Computed values

| Formula | Case | Functional | Remark | Shortest Ru-Cu distance [Å] | Shortest Ru-Al distance [Å] | Bader charge of the Ru solute [e] | Expansion normal to the boundary, relative to the clean one [Å] |
|---|---|---|---|---|---|---|---|
| Ru substituting for Cu at the Σ5 (310)[001] symmetric tilt grain boundary in θ-CuAl2 | 2.2 solute atoms per nm² | r2SCAN | may include another fault beside the boundary; the solute's site lies off the boundary plane | 2.36 | 2.41 | -4.17 | 0.03 |